Calculated properties

We ran r²SCAN on MnCu3Al6 (space group #156) and found that its a-axis lattice constant is 4.108 Å, its cell length c is 10.06 Å, its crystal density is 4.605 g/cc, its average nearest-neighbor distance ⟨dNN⟩ is 2.479 Å and its smallest interatomic separation is 2.451 Å.

When Cl substituting for S (next to 2 Ag and 2 As) in Ag2AsS3 (space group Cm) (1 in 15) is calculated with r²SCAN, the a-axis lattice constant is 7.398 Å, the b is 11.52 Å, the cell length c is 4.402 Å, the avg. dopant–NN distance (4 neighbors) is 2.910 Å and the atomic volume change ΔΩ/Ω0 is 3.380 %.

When a Pb dopant on an Al site (next to 1 Au and 3 Ge) in CaAuAl4Ge2 (space group #166) (site fraction 1/16) is calculated with r²SCAN, the a-axis lattice constant is 4.212 Å, the cell length c is 32.32 Å, the avg. dopant–NN distance (4 neighbors) is 2.775 Å and the atomic volume change ΔΩ/Ω0 is 2.123 %.

When Ru substituting for Fe in ScFeCo2Sb2 (space group Pmn21) (1 in 4) is calculated with r²SCAN, the a-axis lattice constant is 4.210 Å, the b is 8.314 Å, the cell length c is 5.932 Å, the avg. dopant–NN distance (10 neighbors) is 2.768 Å and the atomic volume change ΔΩ/Ω0 is 0.239 %.

We ran r²SCAN on Mg4Ni5Sn6 (space group #8) and found that its a-axis lattice constant is 7.442 Å, its b is 4.296 Å and its cell length c is 17.82 Å.

When La2Ru3Fe (space group R-3m) is calculated with GGA-PBEsol, the a-axis lattice constant is 5.458 Å and the cell length c is 12.44 Å.

We ran r2SCAN+rVV10 on Zn substituting for Hg in HgCN2 (space group P21/c) (1 in 8) and found that its a-axis lattice constant is 5.462 Å, its b is 6.935 Å, its cell length c is 6.664 Å, its avg. dopant–NN distance (2 neighbors) is 1.982 Å and its atomic volume change ΔΩ/Ω0 is -2.937 %.

When a Nb dopant on a Zr site in Zr2WGe2 (space group #127) (site fraction 1/12) is calculated with r²SCAN, the a-axis lattice constant is 6.805 Å, the cell length c is 3.805 Å, the avg. dopant–NN distance (6 neighbors) is 2.746 Å and the atomic volume change ΔΩ/Ω0 is -0.816 %.

We ran GGA-PBEsol on ordered ZnS0.75Se0.25 (space group #8) and found that its a-axis lattice constant is 6.640 Å, its b is 3.836 Å, its cell length c is 12.73 Å, its crystal density is 4.543 g/cc, its average nearest-neighbor distance ⟨dNN⟩ is 2.330 Å and its average bond length from Se to its 4 closest atoms is 2.405 Å.

When a Si dopant on an Al site in Fe7Al (space group #139) (site fraction 1/4) is calculated with GGA-PBEsol, the a-axis lattice constant is 3.953 Å, the cell length c is 11.22 Å, the avg. dopant–NN distance (8 neighbors) is 2.410 Å and the atomic volume change ΔΩ/Ω0 is -0.850 %.

We ran HSE on V substituting for Hf in LuScHfO5 (space group Cmc21) (1 in 4) and found that its a-axis lattice constant is 3.940 Å, its b is 10.47 Å, its cell length c is 10.73 Å, its avg. dopant–NN distance (6 neighbors) is 1.993 Å and its atomic volume change ΔΩ/Ω0 is -2.085 %.

When a Ga dopant on a Pt site (site 2 of 2) in Fe6Pt2PdNi (space group #99) (dopant: Ga, 25%) is calculated with r²SCAN, the a-axis lattice constant is 2.684 Å, the cell length c is 17.95 Å, the avg. dopant–NN distance (12 neighbors) is 2.690 Å and the atomic volume change ΔΩ/Ω0 is -0.802 %.

We ran r²SCAN on a Zn dopant on a Ni site in Ni4Si (space group #87) (dopant: Zn, 4.17%) and found that its a-axis lattice constant is 5.446 Å, its cell length c is 3.548 Å, its avg. dopant–NN distance (12 neighbors) is 2.488 Å and its atomic volume change ΔΩ/Ω0 is 0.939 %.

We ran r²SCAN on a Nb dopant on a W site (next to 2 Ge and 8 Si) in WMoGeSi3 (space group #123) (site fraction 1/8) and found that its a-axis lattice constant is 3.237 Å, its cell length c is 15.87 Å, its avg. dopant–NN distance (10 neighbors) is 2.650 Å and its atomic volume change ΔΩ/Ω0 is 0.475 %.

When an Ag dopant on a Mg site in Mg2YPt9 (space group #123) (site fraction 1/4) is calculated with r²SCAN, the a-axis lattice constant is 4.006 Å, the cell length c is 11.93 Å, the avg. dopant–NN distance (12 neighbors) is 2.814 Å and the atomic volume change ΔΩ/Ω0 is 0.644 %.

When a Li dopant on a Zn site in SrMg2Zn2Ge2 (space group #166) (site fraction 1/8) is calculated with GGA-PBEsol, the a-axis lattice constant is 4.448 Å, the cell length c is 24.97 Å, the avg. dopant–NN distance (7 neighbors) is 2.794 Å and the atomic volume change ΔΩ/Ω0 is 0.369 %.